Calculated properties

formula & space group & case & functional & remark & result & expt. \\
\hline
SnP & P-3m1 & Pb substituting for Sn, 1 in 18 & PBE+D3(BJ) & - & energy of substitution 0.23 eV & - \\
hexagonal C2MoSi & P63mc & As(C) (next to 3 Mo and 1 Si), 1 of 16 replaced & PET-OMat-S (machine-learned potential) & - & energy of substitution -0.12 eV & - \\
(110) orthorhombic Cu3Pt surface & Pmmm & film thickness 8.7 Å & SevenNet-l3i5 (machine-learned potential) & - & E_surf 1.40 J/m2 & - \\
Sn2Pb2Si4C5Ge3 & Pm & - & DFT (r2SCAN) & - & density of electronic states g(E) within roughly 0.4 eV on either side of the Fermi level 0.177 states/eV per atom; mixing energy relative to Sn4Si4C5Ge3 and Pb4Si4C5Ge3 in the Pm structure -16.26 meV/atom & - \\
rhombohedral ordered PbSe0.8Te0.2 & R-3m & - & DFT (PBEsol) & - & cell length a 4.363 Å; unit-cell parameter c 53.41 Å; ρ 8.370 g/cm3; mean distance to the closest neighbouring atom 3.069 Å; shortest nearest-neighbor distance 3.052 Å & - \\
hexagonal IrMn3 & P63/mmc & - & DFT (PBEsol) & doubtful: it includes the strain energy of another functional's geometry & E_f -0.19 eV per atom & - \\
triclinic Hf3NbO12Sr4 & P-1 & - & DFT (PBEsol) & - & average distance d_avg from Nb to the 6 nearest atoms 2.027 Å & - \\
Ga5AlN6 & P31m & (10-10) surface, 14.3 Å film & PBEsol+D3(BJ) & - & calculated direct gap Eg,dir 2.139 eV & - \\
(110) alpha-CuInSe2 surface & - & film thickness 8.1 Å & DFT-LDA & doubtful: it includes the strain energy of another functional's geometry & E_surf 0.51 J/m2 & - \\
alpha-cristobalite GeO2 & P41212 & N(O), 1 of 16 replaced & DFT (PBEsol) & - & net spin magnetisation per cell 1 μB; maximum local spin moment 0.600 μB & - \\
wurtzite GaAs & P63mc & (11-20) surface, 10.1 Å film & DFT (PBE) & - & E_surf 0.48 J/m2 & GaAs (zinc-blende, F-43m): surface energy 0.86 J/m² ((110) face) \\
monoclinic O3Sb2 & P21/c & - & B3LYP & - & calculated VBM–CBM gap 4.00 eV & O3Sb2 (phase not stated): band gap 4.2 eV \\
HfZrCN & R3m & P substituting for C, 1 in 7 & DFT (PBE) & doubtful: it includes the strain energy of another functional's geometry & energy of substitution 1.20 eV & - \\
Nb3Mo3Al2C4 & P-3m1 & - & rSCAN & - & density of electronic states g(E) within roughly 0.4 eV on either side of the Fermi level 0.469 states/eV per atom & - \\
diamond cubic Si & Fd-3m & neutral Cu interstitial, 32-atom cell & DFT (PBE) & - & displacement d_max of the most displaced host atom 0.068 Å & - \\
monoclinic PtSe2Te2Zr & Pm & nanosheet, 2 monolayers & r²SCAN+rVV10 & doubtful & VBM depth below vacuum 5.07 eV & - \\
AuPd & - & slab model of the (11-20) surface, about 8 Å thick, with silver in place of the outermost gold & DFT (PBEsol) & doubtful & thickness between the outermost atoms 7.074 Å & - \\
orthorhombic ordered TiSn0.5Ge0.5O4 & Immm & - & DFT (PBEsol) & - & mean atomic volume 10.6 A^3/atom & - \\
weberite-type La3TaO7 & Cmcm & - & HSE06@PBE & - & calculated VBM–CBM gap 5.37 eV & band gap 4.6 eV (orthorhombic weberite) \\
monoclinic SSeSn & Cm & - & PBE+D3(BJ) & - & cell length a 13.57 Å; b lattice parameter 3.753 Å; unit-cell parameter c 8.741 Å; ρ 5.290 g/cm3; mean distance to the closest neighbouring atom 2.622 Å; conventional unit-cell parameter β 103.6 ° & - \\
monoclinic Bi2InS2SbTe4 & Pm & nanosheet, 1L nanosheet & HSE06@PBE & - & calculated VBM–CBM gap 1.24 eV & - \\
trigonal AgAl & P-3m1 & - & DFT (r2SCAN) & doubtful & density of electronic states g(E) within roughly 0.2 eV on either side of the Fermi level 0.288 states/eV per atom; average electron speed at the Fermi level 7.132 10⁵ m/s & - \\
triclinic ordered Hf0.25Zr0.75O2 & P1 & - & MACE-MPA-0 (machine-learned potential) & - & B0 191 GPa & - \\
WTiO4 & Cm & - & rSCAN & doubtful: the gap is so narrow that the bands may be crossed or inverted & calculated VBM–CBM gap 0.03 eV & - \\